DFT results

When the reaction O-InCl2* + Sb(SiMe3)3 → O-InCl(Sb(SiMe3)2)* + SiMe3Cl (ligand swap with a co-reactant; following O-H* + InCl3 → O-InCl2* + HCl; the grafted In is bonded to one O and one OH of the surface) on α-cristobalite SiO₂(101) with single silanols (one OH per surface Si) at 4.9 per nm² (A = 1.63 nm² per surface cell) is calculated with transition-state theory on HSE06-D3(BJ)//r²SCAN+rVV10 (remark: not checked against measurements), the log10 of the rate constant of crossing the barrier in s⁻¹ (from the adsorbed state, 100 °C) is -3.4, the log10 of the rate constant of crossing the barrier in s⁻¹ (from the adsorbed state, 200 °C) is 0.0, the log10 of the rate constant of crossing the barrier in s⁻¹ (from the adsorbed state, 300 °C) is 2.1 and the log10 of the rate constant of crossing the barrier in s⁻¹ (from the adsorbed state, 400 °C) is 3.7.
We ran transition-state theory on RPBE//r²SCAN+rVV10 on the etch step (*N)3SiF + HF(g) + HF(g) → (*N)2SiF2 + *NH + HF(g) (HF breaking the Si-N back bond, with a second HF as the proton's relay) on amorphous Si₃N₄ terminated with 4.3 F atoms and 4.3 NH groups per nm² (site: Si, initial bonds: F 1.58 Å, N 1.73 Å, N 1.77 Å, N 1.80 Å, bond broken: 1.80 Å, cell area: 1.16 nm²) (remark: r2SCAN+rVV10 missed its lab check on barriers; a lower path may exist; its edge-sharing tetrahedra may be unusually reactive; one patch of a glass that a learned potential made; one site of one small amorphous model; the surface is metastable, as it has a lower form) and found that its log10 of the rate constant of crossing the barrier in s⁻¹ (from the adsorbed state, 25 °C) is -17.7, its log10 of the rate constant of crossing the barrier in s⁻¹ (from the adsorbed state, 250 °C) is -5.3 and its log10 of the rate constant of crossing the barrier in s⁻¹ (from the adsorbed state, 600 °C) is 1.3.
When the reaction Sb(CH3)3(g) → Sb(CH3)2* + CH3* (dissociative adsorption; Sb(CH3)2 goes to the Ge adatom and CH3 to the Ge rest atom) at an adatom and the nearest rest atom (bare Ge and bare Ge) on clean Ge(111)-2×2 adatom surface (A = 1.66 nm² per surface cell) is calculated with transition-state theory on r²SCAN+rVV10 (remark: this method missed its lab check on barriers; a higher saddle may lie on the way; a spin crossing wasn't calculated; its electronic state is in doubt), the log10 of the rate constant of crossing the barrier in s⁻¹ (from the adsorbed state, 300 °C) is 1.3, the log10 of the rate constant of crossing the barrier in s⁻¹ (from the adsorbed state, 400 °C) is 3.1 and the log10 of the rate constant of crossing the barrier in s⁻¹ (from the adsorbed state, 500 °C) is 4.4.
When the reaction Cl* + H* → HCl(g) (recombinative desorption) at the two atoms of one dimer (Ge-Cl and Ge-H) on otherwise clean Si(001)-2×1, with its top three layers of Ge (A = 2.36 nm² per surface cell) is calculated with transition-state theory on r²SCAN+rVV10 (remark: this method missed its lab check on barriers; the products lie above the transition state), the log10 of the rate constant of crossing the barrier in s⁻¹ (400 °C) is 1.3, the log10 of the rate constant of crossing the barrier in s⁻¹ (600 °C) is 4.0, the log10 of the rate constant of crossing the barrier in s⁻¹ (800 °C) is 5.7 and the log10 of the rate constant of crossing the barrier in s⁻¹ (1000 °C) is 6.9.